{"formula": "zinc indium chloride (ZnInCl5)", "sg": "C2/c", "xc": "r2SCAN+rVV10", "formation energy [eV per atom]": -1.38}
{"formula": "intermetallic MgAu8Al2", "sg": "P-1", "xc": "r2SCAN", "formation energy [eV per atom]": -0.32}
{"formula": "Ac2FeO7Sb", "sg": "Imma", "xc": "r2SCAN+U", "formation energy [eV per atom]": -2.67}
{"formula": "intermetallic La2Au2Al3", "sg": "C2/m", "xc": "r2SCAN", "formation energy [eV per atom]": -0.69}
{"formula": "intermetallic Sc3Rh2Zn", "sg": "P4/mmm", "xc": "r2SCAN", "formation energy [eV per atom]": -0.85}
{"formula": "intermetallic SrAu4Sn", "sg": "C2/m", "xc": "r2SCAN", "formation energy [eV per atom]": -0.44}
{"formula": "K2PbHgO4", "sg": "P2/m", "xc": "r2SCAN", "formation energy [eV per atom]": -1.13}
{"formula": "Mo2O11P2", "sg": "P2_1/m", "xc": "r2SCAN", "formation energy [eV per atom]": -2.18}
{"formula": "Na2UTaO6", "sg": "P4mm", "xc": "r2SCAN+U", "formation energy [eV per atom]": -2.98}
{"formula": "As2CuLa2O2Ti", "sg": "P-4m2", "xc": "r2SCAN", "formation energy [eV per atom]": -2.18}
{"formula": "palladium gallium antimonide (PdGaSb)", "sg": "P4_2/mmc", "xc": "r2SCAN", "formation energy [eV per atom]": -0.32}
{"formula": "intermetallic ScHfZn4", "sg": "F-43m", "xc": "r2SCAN", "formation energy [eV per atom]": -0.31}